Crystal & Space group & System & Theory & Remark & Result \\
\hline
(110)-oriented ordered Zr0.5Ti0.5Si2 surface & F222 & d_slab = 4.3 Å & PBEsol & doubtful: the cells may differ in a second way, such as a distortion that only some of them made, so their differences needn't come from the stated change & E_vac − E_F 3.72 eV \\
MnFePtNi9 & Amm2 & - & PBEsol & - & ΔE_f -0.06 eV atom⁻¹ \\
(11-20)-oriented InBNSb surface & R3m & d_slab = 9.0 Å & r2SCAN & - & electronic density of states near the Fermi level (within about 0.2 eV) 0.264 states/eV per atom \\
ordered InSe0.5S0.5 & R3m & - & PBE+D3(BJ) & - & calculated energy gap 0.55 eV \\